Simulation summary

compound, theory, remark, thermochemical threshold energy at 0 K [eV]
the gas-phase dissociative ionization e⁻ + TaF3Cl → TaF3⁺ + Cl + 2 e⁻, ωB97M-V//ωB97X-D3(BJ), not checked against measurements, 12.36